Calculated properties

RPBE gives a Zr_Ni center in fcc Ni a local moment on the solute of -0.2 μB and a change in the total moment from the defect of -4.0 μB.

RPBE gives Cu on Co's site in Co in Fm-3m a local moment on the solute of 0.1 μB and a change in the total moment from the defect of -1.8 μB.